Computed values

Calculations on clean monoclinic WO₃(001) substrate after SiH₄ adsorption (not dissociated, surface concentration 0.92E14 cm-2) with r²SCAN+rVV10 (remark: at best metastable, as a reacted form is lower in r2SCAN+rVV10) yield a surface distortion energy of 0.05 eV, a ΔE_def of the adsorbate of 0.03 eV, an interaction energy between the distorted adsorbate and distorted surface of -0.57 eV, an Ec^nl contribution to E_ads of -0.21 eV, a ΔZPE of adsorption of 0.06 eV and an ω_max of the adsorbate (harmonic) of 2282 cm-1.

With r²SCAN+rVV10, we obtain for atomic F adsorbed on bare monoclinic ZrO2(-111) (coverage 0.75 per nm²) a surface distortion energy of 2.27 eV, an interaction energy between the distorted adsorbate and distorted surface of -5.41 eV, an Ec^nl contribution to E_ads of -0.13 eV, a ΔZPE of adsorption of 0.05 eV and an ω_max of the adsorbate (harmonic) of 466 cm-1.

With r²SCAN+rVV10, we obtain for hexafluoroacetylacetone (enol) adsorbed on bare Ir(111) (not dissociated, surface concentration 0.98E14 cm-2) a surface distortion energy of 0.46 eV, a ΔE_def of the adsorbate of 2.64 eV, an interaction energy between the distorted adsorbate and distorted surface of -5.15 eV and an Ec^nl contribution to E_ads of -0.94 eV.

With r²SCAN+rVV10, we obtain for GaEt3 adsorbed on TiN(111), with a full layer of O in the places of the next N, and H on one O in three (coverage 1.08 per nm², intact) (remark: an idealized termination) a surface distortion energy of 0.15 eV, a ΔE_def of the adsorbate of 0.56 eV, an interaction energy between the distorted adsorbate and distorted surface of -1.90 eV and an Ec^nl contribution to E_ads of -0.62 eV.

Calculations on Hf(NEt2)4 adsorbed on amorphous HfO2 with 6.7 OH per nm² (not dissociated, surface concentration 0.42E14 cm-2) with r²SCAN+rVV10 (remark: one small patch, and a learned potential made the glass; at best metastable, as a reacted form is lower in r2SCAN+rVV10) yield a surface distortion energy of 0.09 eV, a ΔE_def of the adsorbate of 0.27 eV, an interaction energy between the distorted adsorbate and distorted surface of -1.87 eV and an Ec^nl contribution to E_ads of -1.08 eV.

With r²SCAN+rVV10, we obtain for SiH₂I₂/OH:4H-SiC(0001), with each top-layer Si bonded to a single OH (not dissociated, surface concentration 1.02E14 cm-2) (remark: an idealized termination) a surface distortion energy of 0.01 eV, a ΔE_def of the adsorbate of 0.00 eV, an interaction energy between the distorted adsorbate and distorted surface of -0.41 eV, an Ec^nl contribution to E_ads of -0.30 eV, a ΔZPE of adsorption of 0.01 eV and an ω_max of the adsorbate (harmonic) of 2261 cm-1.

With r²SCAN+rVV10, we obtain for 2,2,6,6-tetramethyl-3,5-heptanedione (enol) adsorbed on hydroxylated α-Al2O3(0001), with 15.3 bridging OH per nm² (coverage 0.73 per nm², intact) a surface distortion energy of 0.04 eV, a ΔE_def of the adsorbate of 0.05 eV, an interaction energy between the distorted adsorbate and distorted surface of -1.09 eV and an Ec^nl contribution to E_ads of -0.58 eV.

With r²SCAN+rVV10, we obtain for WCl₅ adsorbate on β-phase Si₃N₄(0001) with 6.0 F and 6.0 NH per nm² (not dissociated, surface concentration 0.67E14 cm-2) a surface distortion energy of 0.07 eV, a ΔE_def of the adsorbate of 0.31 eV, an interaction energy between the distorted adsorbate and distorted surface of -1.05 eV, an Ec^nl contribution to E_ads of -0.47 eV, a ΔZPE of adsorption of 0.02 eV and an ω_max of the adsorbate (harmonic) of 415 cm-1.

Calculations on Sb(OEt)3 adsorbed on bare Cu(111) (not dissociated, surface concentration 0.67E14 cm-2) with r²SCAN+rVV10 (remark: partly dissociated, with a bond stretched by over 18%) yield a surface distortion energy of 0.24 eV, a ΔE_def of the adsorbate of 2.97 eV, an interaction energy between the distorted adsorbate and distorted surface of -5.46 eV and an Ec^nl contribution to E_ads of -0.96 eV.

Calculations on W(CO)₆/(2×1)-O/Mo(110) with half a monolayer of threefold-site O (not dissociated, surface concentration 0.89E14 cm-2) with r²SCAN+rVV10 (remark: at best metastable, as a reacted form is lower in r2SCAN+rVV10) yield a surface distortion energy of 0.55 eV, a ΔE_def of the adsorbate of 2.29 eV, an interaction energy between the distorted adsorbate and distorted surface of -3.75 eV and an Ec^nl contribution to E_ads of -0.90 eV.

Calculations on B2H6 adsorbed on Si0.5Ge0.5(100), with OH on each dimer's Si and H on its Ge, on alternate sides of the row (coverage 0.82 per nm², intact) with r²SCAN+rVV10 (remark: one random arrangement of the alloy) yield a surface distortion energy of 0.03 eV, a ΔE_def of the adsorbate of 0.00 eV, an interaction energy between the distorted adsorbate and distorted surface of -0.32 eV and an Ec^nl contribution to E_ads of -0.17 eV.

With r²SCAN+rVV10, we obtain for ZnMe2 adsorbed on bare NiAl(110) (not dissociated, surface concentration 1.08E14 cm-2) (remark: at best metastable, as a reacted form is lower in r2SCAN+rVV10) a surface distortion energy of 0.01 eV, a ΔE_def of the adsorbate of 0.48 eV, an interaction energy between the distorted adsorbate and distorted surface of -1.01 eV and an Ec^nl contribution to E_ads of -0.32 eV.

With r²SCAN+rVV10, we obtain for clean beta-phase Ga₂O₃(010) substrate after Si₂Cl₆ adsorption (not dissociated, surface concentration 0.73E14 cm-2) (remark: partly dissociated, with a bond stretched by over 18%; the surface is metastable, as it has a lower form; at best metastable, as a reacted form is lower in r2SCAN+rVV10) a surface distortion energy of 2.56 eV, a ΔE_def of the adsorbate of 4.30 eV, an interaction energy between the distorted adsorbate and distorted surface of -9.93 eV and an Ec^nl contribution to E_ads of -0.86 eV.

With r²SCAN+rVV10, we obtain for adsorption structure of HfCl₄ on bare, non-hydroxylated α-MoO₃(010) (not dissociated, surface concentration 0.77E14 cm-2) a surface distortion energy of 0.08 eV, a ΔE_def of the adsorbate of 0.22 eV, an interaction energy between the distorted adsorbate and distorted surface of -0.92 eV, an Ec^nl contribution to E_ads of -0.39 eV, a ΔZPE of adsorption of 0.02 eV and an ω_max of the adsorbate (harmonic) of 384 cm-1.

Calculations on ZrCp(NMe2)3 adsorbed on hydroxylated wurtzite ZnO(10-10), with 3.0 terminal OH, 3.0 bridging OH and 3.0 H2O per nm² (not dissociated, surface concentration 0.75E14 cm-2) with r²SCAN+rVV10 (remark: at best metastable, as a reacted form is lower in r2SCAN+rVV10) yield a surface distortion energy of 1.16 eV, a ΔE_def of the adsorbate of 1.29 eV, an interaction energy between the distorted adsorbate and distorted surface of -3.55 eV and an Ec^nl contribution to E_ads of -0.87 eV.

Calculations on B(OiPr)3 adsorbed on α-cristobalite SiO2(101) with 4.9 single silanols per nm² (not dissociated, surface concentration 0.61E14 cm-2) with r²SCAN+rVV10 yield a surface distortion energy of 0.18 eV, a ΔE_def of the adsorbate of 0.09 eV, an interaction energy between the distorted adsorbate and distorted surface of -1.24 eV and an Ec^nl contribution to E_ads of -0.50 eV.

With r²SCAN+rVV10, we obtain for aniline adsorbed on bare C54-TiSi2(001) (not dissociated, surface concentration 0.64E14 cm-2) (remark: the thin slab distorts; the surface is metastable, as it has a lower form; a bond of the surface opens) a surface distortion energy of 0.19 eV, a ΔE_def of the adsorbate of 0.05 eV, an interaction energy between the distorted adsorbate and distorted surface of -1.99 eV and an Ec^nl contribution to E_ads of -0.48 eV.

With r²SCAN+rVV10, we obtain for iPrOH adsorbed on a free sheet of graphene (coverage 0.77 per nm², intact) a surface distortion energy of 0.00 eV, a ΔE_def of the adsorbate of 0.00 eV, an interaction energy between the distorted adsorbate and distorted surface of -0.32 eV and an Ec^nl contribution to E_ads of -0.21 eV.

With r²SCAN+rVV10, we obtain for SiCl₄ on InP(100) (2×2) with P dimers each bearing a single H (not dissociated, surface concentration 0.72E14 cm-2) (remark: at best metastable, as a reacted form is lower in r2SCAN+rVV10) a surface distortion energy of 0.00 eV, a ΔE_def of the adsorbate of 0.01 eV, an interaction energy between the distorted adsorbate and distorted surface of -0.49 eV, an Ec^nl contribution to E_ads of -0.34 eV, a ΔZPE of adsorption of 0.01 eV and an ω_max of the adsorbate (harmonic) of 619 cm-1.

With r²SCAN+rVV10, we obtain for Hf(OMe)4 adsorbed on Ru(0001), with a full layer of H in fcc hollows (not dissociated, surface concentration 0.99E14 cm-2) a surface distortion energy of 0.01 eV, a ΔE_def of the adsorbate of 0.10 eV, an interaction energy between the distorted adsorbate and distorted surface of -0.91 eV and an Ec^nl contribution to E_ads of -0.66 eV.

Calculations on Cl₂ adsorbed on Si(100)-(2×1) with one NH₂ and one H per dimer, all NH₂ on the same side of the row (not dissociated, surface concentration 0.85E14 cm-2) with r²SCAN+rVV10 (remark: at best metastable, as a reacted form is lower in r2SCAN+rVV10) yield a surface distortion energy of 0.12 eV, a ΔE_def of the adsorbate of 0.23 eV, an interaction energy between the distorted adsorbate and distorted surface of -1.01 eV, an Ec^nl contribution to E_ads of -0.15 eV, a ΔZPE of adsorption of 0.02 eV and an ω_max of the adsorbate (harmonic) of 340 cm-1.

Calculations on SiH₂Cl₂ adsorbed on Ge(100)-(2×1) with one OH and one H per dimer, all OH on the same side of the row (not dissociated, surface concentration 0.78E14 cm-2) with r²SCAN+rVV10 (remark: at best metastable, as a reacted form is lower in r2SCAN+rVV10) yield a surface distortion energy of 0.22 eV, a ΔE_def of the adsorbate of 0.75 eV, an interaction energy between the distorted adsorbate and distorted surface of -1.54 eV, an Ec^nl contribution to E_ads of -0.30 eV, a ΔZPE of adsorption of 0.04 eV and an ω_max of the adsorbate (harmonic) of 2267 cm-1.

With r²SCAN+rVV10, we obtain for TiCl4 adsorbed on fluorinated anatase TiO2(001), with 4.7 terminal F per nm² (not dissociated, surface concentration 0.78E14 cm-2) (remark: the real surface's reconstruction is left out) a surface distortion energy of 1.59 eV, a ΔE_def of the adsorbate of 1.60 eV, an interaction energy between the distorted adsorbate and distorted surface of -4.56 eV, an Ec^nl contribution to E_ads of -0.55 eV, a ΔZPE of adsorption of 0.03 eV and an ω_max of the adsorbate (harmonic) of 630 cm-1.

Calculations on H2O adsorbed on bare zinc-blende ZnS(110) (not dissociated, surface concentration 0.82E14 cm-2) with r²SCAN+rVV10 yield a surface distortion energy of 0.20 eV, a ΔE_def of the adsorbate of 0.01 eV, an interaction energy between the distorted adsorbate and distorted surface of -1.19 eV, an Ec^nl contribution to E_ads of -0.11 eV, a ΔZPE of adsorption of 0.10 eV and an ω_max of the adsorbate (harmonic) of 3622 cm-1.

Calculations on AlMe2Cl adsorbed on AlN(10-10), with one OH on each top Al and one H on each top N (not dissociated, surface concentration 1.08E14 cm-2) with r²SCAN+rVV10 (remark: the surface is metastable, as it has a lower form) yield a surface distortion energy of 0.48 eV, a ΔE_def of the adsorbate of 0.43 eV, an interaction energy between the distorted adsorbate and distorted surface of -2.71 eV and an Ec^nl contribution to E_ads of -0.34 eV.

With r²SCAN+rVV10, we obtain for HfCl4 adsorbed on bare TaC(100) (coverage 0.78 per nm², intact) a surface distortion energy of 0.82 eV, a ΔE_def of the adsorbate of 2.77 eV, an interaction energy between the distorted adsorbate and distorted surface of -7.67 eV, an Ec^nl contribution to E_ads of -0.76 eV, a ΔZPE of adsorption of 0.04 eV and an ω_max of the adsorbate (harmonic) of 308 cm-1.

Calculations on AlMe2Cl adsorbed on bare Rh(111) (coverage 1.01 per nm², intact) with r²SCAN+rVV10 (remark: partly dissociated, with a bond stretched by over 18%; at best metastable, as a reacted form is lower in r2SCAN+rVV10) yield a surface distortion energy of 0.22 eV, a ΔE_def of the adsorbate of 2.74 eV, an interaction energy between the distorted adsorbate and distorted surface of -5.43 eV and an Ec^nl contribution to E_ads of -0.57 eV.

Calculations on W(CO)₆ adsorbed on monolayer MoS₂ (freestanding) (not dissociated, surface concentration 0.72E14 cm-2) with r²SCAN+rVV10 yield a surface distortion energy of 0.00 eV, a ΔE_def of the adsorbate of 0.01 eV, an interaction energy between the distorted adsorbate and distorted surface of -0.38 eV and an Ec^nl contribution to E_ads of -0.32 eV.